DFT results

Within LAK on r2SCAN geometries, a Ga atom (bonded to 4 O; 3.27 Å from the defect) at an O vacancy (charge 0; the missing O was bonded to 1 In, 1 Ga and 1 Zn; nearest metals Zn at 1.7 Å, In at 1.7 Å, Ga at 2.8 Å, In at 3.1 Å and Ga at 3.3 Å) in low-density non-crystalline InGaZnO4 (mass density 5.24 g/cm³) (remark: such values missed their lab check; a learned potential made the glass) is found to have a gallium-71 quadrupolar coupling C_Q of 18.7 MHz.
Ga-substituted polar orthorhombic Hf0.5Zr0.5O2 with Ga on 6.25% of cation sites and 1.56% of the O sites vacant to compensate it (fully relaxed, single Hf15Zr15Ga2O63 SQS) was studied in r2SCAN+rVV10, where its mean Ga charge state from Bader partitioning, positive for electron loss equals 2.01 e, its mean Hf charge state from Bader partitioning, positive for electron loss equals 2.73 e, its mean Zr charge state from Bader partitioning, positive for electron loss equals 2.69 e and its mean O charge state from Bader partitioning, positive for electron loss equals -1.35 e.
Within RPBE, an adsorbed platinum cluster of 5 atoms on clean TiN(100) (most stable cluster geometry obtained, surface reaction not included) (remark: the same calculation in r2SCAN+rVV10 missed its lab check; a larger cell may hold a lower, longer shape) is found to have a cluster binding energy per atom vs. separated adatoms on the surface (positive = bound) of 0.57 eV, an energy cost of splitting off one atom as an isolated adatom of 0.75 eV, a formation energy per atom with respect to bulk metal of 0.82 eV, a binding energy per atom relative to free atoms (positive = bound) of 4.01 eV and an energy to split into supported clusters of 3 and 2 atoms of 0.91 eV.
Within CCSD(T)//ωB97X-D3(BJ), the gas-phase dissociative electron attachment e⁻ + ZrOI → ZrO + I⁻ (remark: not checked against measurements; some of this molecule's thresholds have a large triples correction; a ground state's spin is unsure) is found to have a minimum energy thermochemically required for the reaction at 0 K of 0.33 eV.
Within DFT-PBEsol, Ga-substituted polar orthorhombic Hf0.5Zr0.5O2 with Ga on 6.25% of cation sites and 1.56% of the O sites vacant to compensate it (+1% biaxially strained (001) film, disorder represented by a single Hf15Zr15Ga2O63 SQS, concerted polarization flip, polar and spacer layers exchanging roles) (remark: the same calculation in r2SCAN+rVV10 missed its lab check; real films switch at far lower fields) is found to have a homogeneous-switching coercive field from the path's steepest slope, forward of 27.2 MV/cm and an intrinsic Ec from the steepest slope of the path (backward) of 18.9 MV/cm.
Within DFT-HSE06, a N atom occupying an O lattice site (N_O) in rutile tin dioxide (charge 0, spin 1/2, about C2v symmetry, nucleus: N with 3 Sn at 2.10 to 2.11 Å, part of the defect and with the most spin) is found to have an integrated p spin density inside the atomic PAW sphere of 0.588 electrons.
Within r2SCAN+rVV10, SiMe3F adsorbed on a free monolayer of MoS2 (0.72 intact molecules per nm²) is found to have a surface distortion energy of 0.00 eV, an adsorbate distortion energy of 0.00 eV, an interaction energy (E_int) of the distorted fragments, adsorbate and surface of -0.33 eV and an Ec^nl contribution to E_ads of -0.26 eV.
Within HSE06 (relaxed in HSE06) + transition-state theory with r2SCAN prefactors, interstitial H in amorphous Ga-Zn oxide (Ga:Zn = 5:1) (mean over samples) (remark: a learned potential made the glass; the activation energy is too high, to judge by measurements) is found to have a log D (base 10, D in cm²/s) for the +1 charge state at 100 °C of -19.3, a log D (base 10, D in cm²/s) for the +1 charge state at 200 °C of -15.5, a log D (base 10, D in cm²/s) for the +1 charge state at 300 °C of -13.0 and a log D (base 10, D in cm²/s) for the +1 charge state at 400 °C of -11.3.
A C atom (bonded to 3 H and Si; one of 3 alike) of intact adsorbed SiMe3(OMe) on bare (111)-oriented copper surface (θ = 1.14 nm⁻²) was studied in r2SCAN+rVV10, where its smallest bonded C–H distance equals 1.09 Å, its longest C–H bond length equals 1.10 Å, its bonded C–Si distance equals 1.86 Å and its height above the topmost non-hydrogen atom of the adsorbate-free surface equals 3.1 Å.
Sm-substituted polar orthorhombic Hf0.5Zr0.5O2 with Sm on 6.25% of cation sites and 1.56% of the O sites vacant to compensate it (fully relaxed, single Hf15Zr15Sm2O63 SQS) was studied in r2SCAN+rVV10, where its mean Sm charge state from Bader partitioning, positive for electron loss equals 2.19 e, its mean Hf charge state from Bader partitioning, positive for electron loss equals 2.73 e, its mean Zr charge state from Bader partitioning, positive for electron loss equals 2.68 e and its mean O charge state from Bader partitioning, positive for electron loss equals -1.36 e.
Within harmonic transition-state theory on rev-vdW-DF2, the dissociation AlH2(Me-amd)* → AlH2* + Me-amd* on the Ir(111) surface (Me-amd: N,N'-dimethylacetamidinate) (remark: this method missed its lab check on barriers) is found to have a log10 of the reactive uptake coefficient per gas-surface collision at T = 300 °C of 0.0.
Within HSE06 on r2SCAN+rVV10 geometries, Sr-substituted polar orthorhombic Hf0.5Zr0.5O2 with Sr on 6.25% of cation sites and 3.12% of the O sites vacant to compensate it (stress-free, one Hf15Zr15Sr2O62 SQS, most favourable unconstrained ferroelectric reversal path identified in a cell of 32 f.u.) (remark: not checked against measurements) is found to have a ferroelectric switching energy barrier of 34.4 meV per formula unit.
Within r2SCAN ΔSCF on r2SCAN+rVV10 geometries, a C atom (in C8H20HfN2; bonded to 3 H and C; one of 4 alike) of the adsorbed product of the step O-H* + O-Hf(NEt2)3* → (O)2Hf(NEt2)2* + HNEt2 (earlier: Hf(NEt2)4 binds at O-H and loses NEt2 as HNEt2) on amorphous SiO2 with 4.1 OH groups/nm² (θ = 0.69 nm⁻²) (remark: its lab check passed, but had no case like this; one small patch, and a learned potential made the glass; the surface is metastable, as it has a lower form; the product may have lower forms) is found to have a C 1s binding energy (referenced to the vacuum level of the adsorbate-free surface, calibrated to one measured line) of 289.62 eV.
gas-phase silyl group transfer between NiCl2 and Si2H6 producing Ni(SiH3)Cl and SiH3Cl was studied in PW6B95-D3(BJ)//ωB97X-D3(BJ) (remark: not checked against measurements), where its enthalpy of reaction at 298 K equals 35.4 kJ mol⁻¹.
the bond scission of adsorbed CH3NH that gives CH3* and NH* on the Al-terminated (110) surface of Al3Ta was studied in RPBE//rev-vdW-DF2 (remark: not checked against measurements), where its ΔE_rxn (species adsorbed separately) equals -0.20 eV.
O adatom on clean GaP(110) (θ = 0.80 nm⁻²) was studied in r2SCAN+rVV10 (remark: a bond of the surface opens), where its Bader charge on the adsorbate (net, positive for electron loss) equals -1.46 e, its E_vac(after adsorption) − E_vac(before adsorption) equals -0.04 eV and its unsigned net spin moment of the adsorbate by Hirshfeld population analysis equals 0.00 μB.
The reaction O-GaMe2* + H2O → O-GaMe(OH)* + CH4 (co-reactant's ligand exchange; following O-H* + GaMe3 → O-GaMe2* + CH4; the grafted Ga is bonded to one O and one OH of the surface) on hydroxylated bixbyite In2O3(111), with 3.4 bridging OH per nm² (1.78 nm² cell) was studied in transition-state theory on r2SCAN+rVV10 (remark: this method missed its lab check on barriers; the barrier may be largely the molecule's release from another site), where its lg(r/s⁻¹) per free surface site, gas → TS, 1 Torr, 200 °C equals -1.0, its lg(r/s⁻¹) per free surface site, gas → TS, 1 Torr, 300 °C equals -0.4, its lg(r/s⁻¹) per free surface site, gas → TS, 1 Torr, 400 °C equals 0.1, its base-10 logarithm of the rate constant (s⁻¹) at 100 °C, with the adsorbed state as the initial state equals -4.9, its base-10 logarithm of the rate constant (s⁻¹) at 200 °C, with the adsorbed state as the initial state equals -0.9 and its base-10 logarithm of the rate constant (s⁻¹) at 300 °C, with the adsorbed state as the initial state equals 1.6.
Na (single atom) / free-standing pristine 1L 1T-PtSe2 was studied in RPBE on r2SCAN+rVV10 geometries (remark: not checked against measurements), where its through-sheet diffusion barrier from where the atom lands equals 3.76 eV.
Ordered Zn-for-Si substitution (1 per 16 Si sites) in Si (silicon) in Fd-3m, no. 227 (neutral Si15Zn supercell, space group F-43m, uniaxial tension along [111], all other stress components relaxed) was studied in RPBE, where its true stress at 1% elongation equals 1.18 GPa, its true stress at 2.5% elongation equals 2.75 GPa, its true stress at 5% elongation equals 5.34 GPa, its true stress at 7.5% elongation equals 8.28 GPa, its true stress at 10% elongation equals 11.2 GPa and its true stress at 12.5% elongation equals 13.7 GPa.
Within r2SCAN with semicore states, the 90 O atoms in a-InGaZnO (In:Ga:Zn = 1:1:2) (sample 6, generated by quenching, no defect introduced) (remark: such values missed their lab check; a learned potential made the glass) is found to have a ¹⁷O C_Q magnitude averaged over all sites of 3.53 MHz, a mean absolute ¹⁷O C_Q of the 35 OM3 sites (M = metal) of 5.07 MHz and a mean absolute ¹⁷O C_Q of the 54 OM4 sites (M = metal) of 2.55 MHz.
Within CCSD(T)//PBE0-D3(BJ), the gas-phase reaction Ta(vinyl)Cl4 → TaHCl4 + C2H2 (remark: not checked against measurements; the saddle lies below the separated products) is found to have a one-step enthalpic barrier at 298 K of 166.3 kJ mol⁻¹.
Within DFT-HSE06, the O vacancy (V_O) in rutile (titanium dioxide) (charge +1, spin 1/2, about Cs symmetry, nucleus: Ti with 6 O at 1.99 to 2.05 Å, with the most spin) (remark: not checked against measurements; the defect's images may have set the spin's place; its structure isn't quite that of the measured centre) is found to have a ⁴⁷Ti QCC of 35.1 MHz and an EFG asymmetry parameter η of 0.15.
Ce-doped t-Hf0.5Zr0.5O2 (P42/nmc, 6.25% Ce on cation sites) (in-plane lattice fixed to the polar phase's (111) plane at +2% biaxial strain, most stable orientation of this phase, one Hf15Zr15Ce2O64 special quasirandom structure) was studied in DFT-r2SCAN (remark: not checked against measurements; the tetragonal cell is distorted, and is tetragonal only on average), where its smallest pseudocubic lattice constant equals 5.116 Å, its intermediate pseudocubic lattice constant equals 5.149 Å and its longest edge of the pseudocubic cell equals 5.267 Å.
yttrium-doped tetragonal ZrO2 (space group P42/nmc) with Y on 6.25% of its cation sites and compensating vacancies on 1.56% of its O sites (in-plane lattice fixed to the polar phase's (001) plane at +1% biaxial strain, most stable orientation of this phase, one Zr30Y2O63 special quasirandom structure) was studied in DFT-PBEsol (remark: the same calculation in r2SCAN+rVV10 missed its lab check), where its ΔE relative to the polar Pca2_1 film equals 18.0 meV per formula unit.
An In atom (bonded to 5 O; 3.34 Å from the defect) at an O vacancy (charge +2; the missing O was bonded to 1 In and 2 Ga; nearest metals In at 2.2 Å, Ga at 2.7 Å, Ga at 2.8 Å, In at 3.3 Å and Ga at 3.5 Å) in a-InGaZnO (In:Ga:Zn = 1:4:1) was studied in DFT-r2SCAN (remark: such values missed their lab check, which had only other elements; a learned potential made the glass), where its C_Q(¹¹⁵In) equals -193 MHz and its EFG asymmetry parameter η equals 0.84.
Within ωB97X-D3(BJ), gaseous InBr3(CO) (name: tribromo(carbonyl)indium) is found to have a Hirshfeld partial charge on indium of 0.49 e, a Hirshfeld partial charge on each bromine atom of -0.21 e and a q_Hirshfeld(CO) of 0.15 e.
Within rev-vdW-DF2, the Al(CH3)BrCl* → Al(CH3)Br* + Cl* step on the Al-terminated γ-TiAl(110) slab is found to have a TS Al···Cl distance (bond cleavage) of 3.26 Å, a magnitude of the TS imaginary frequency with the slab atoms held fixed of 61 1/cm, a q_Bader(ads) at the TS of -1.32 e and a ZPE difference between transition state and initial state of -0.01 eV.
Within r2SCAN ΔSCF on r2SCAN+rVV10 geometries, a surface O atom (bonded to 3 Zr, and to W of the adsorbate; 0.5 Å below the adsorbate-free surface's top heavy atom) beside reacted WF6 (split into F5W (on O and Zr) and F (on Zr)) on bare m-ZrO2(-111) surface (θ = 0.75 nm⁻²) (remark: its lab check passed, but had no case like this; other products may be lower) is found to have an O 1s binding energy (referenced to the vacuum level of the adsorbate-free surface, calibrated to one measured line) of 535.76 eV, an O 1s binding energy shift relative to the substrate peak of 0.61 eV, an initial-state contribution to the O 1s core-level shift relative to the substrate peak of 0.46 eV and an O 1s final-state shift vs. the substrate line of 0.15 eV.
Within one-shot HSE06 on r2SCAN+rVV10 orbitals and geometries, an unsupported 6-cation-layer (100) slab cleaved from ferroelectric o-HfO2 (Pca21) (polar axis c, 1×2 cell, bare, doped with 1 La for Hf and 1 interstitial H per 51 Å² cell, dopants in the second cation layer) (remark: the same calculation in r2SCAN+rVV10 missed its lab check; includes a lasting rearrangement of the host; includes a move of the H to the surface; the doped film is only metastable with the dopants in the middle) is found to have a ΔE_seg referenced to the film's central layers (negative if exothermic) of -0.263 eV per La.
Within HSE06 on r2SCAN geometries, an O atom (bonded to 3 In; 3.96 Å from the defect) at interstitial H (charge +1; as a hydroxyl; nearest metals In at 2.5 Å, In at 2.7 Å, In at 2.7 Å, In at 2.9 Å and Ga at 2.9 Å) in a-InGaZnO (In:Ga:Zn = 3:2:1) (remark: such values missed their lab check; a learned potential made the glass) is found to have a ¹⁷O quadrupolar coupling constant C_Q of 3.97 MHz.
the reaction SiH3CH3* → CH3* + SiH3* on Ru(0001) was studied in harmonic transition-state theory on rev-vdW-DF2 (remark: this method missed its lab check on barriers; it probably has a faster way to split; only an estimate, as no saddle converged; a reactant or product has no intact minimum), where its lg(k_rev/s⁻¹) at 300 °C, site-normalised, unit coverages equals 5.1.
The band of the N-H stretch of hydrogen-bonded NH bonded to two Si (one mode per cell) at the reacting site after the step N-H* + SiMe3Cl → N-SiMe3* + HCl on β-Si3N4(0001) with 6.0 NH2 and 6.0 NH per nm² (1.5 nm² cell) was studied in r2SCAN+rVV10 (remark: such values missed their lab check in r2SCAN+rVV10; the product may have lower forms; rough for a hydrogen-bonded group), where its Morse-corrected vibrational frequency equals 3076 1/cm.